Computed values

Crystal  Symmetry  Theory  Formation energy from the elements [eV atom⁻¹]
intermetallic Ti₂Zn₅Ir  No. 139  PBEsol  -0.27
intermetallic Lu₂RhNi  No. 123  r²SCAN  -0.72